## HfFe2Al [Fm-3m], +2% uniaxial strain along [110]
r²SCAN results
volume: 14.5 Å³ per atom

## Ti3ZrSe8 [R-3m]
r2SCAN+rVV10 results
density of states within about 0.4 eV of the Fermi level: 0.223 states/eV per atom

## BiCa5PO2 [Cm]
MACE-MPA-0 (machine-learned potential) results
bulk modulus: 48 GPa

## Al4Cu3RhTa4 [Amm2], pressure: 10 GPa
r²SCAN results
lattice constant a: 7.949 Å
lattice constant b: 4.961 Å
lattice constant c: 8.463 Å
density: 11.20 g/cm³
mean distance to the nearest neighbour: 2.535 Å
mean distance from the Rh site to its 12 nearest neighbours: 2.655 Å